r2SCAN+rVV10 run on Cl₃IrTe₆ (space group R3̄c) finished: E_form = -0.42 eV/atom
r2SCAN+U run on Ba₄NiO₈Sb (space group Cmmm) finished: calculated density = 6.52 g/cm^3, decomposition energy (negative if stable) = -27 meV atom⁻¹